First-principles data

lutetium-doped wurtzite GaN (8.33% of cation sites), (0001) film at -1% biaxial strain, one quasi-random Ga44Lu4N48 cell, lowest unconstrained path found for polarization reversal in 48 formula units; HSE06 on r2SCAN+rVV10 geometries; calculated energy gap (at the transition state): 3.17 eV
wurtzite GaN with Sc on 41.7% of the cation sites, (0001) film at -1% biaxial strain, one quasi-random Ga28Sc20N48 cell; r2SCAN+rVV10 (remark: the same calculation in HSE06 missed its lab check); calculated energy gap (counting any defect levels): 3.16 eV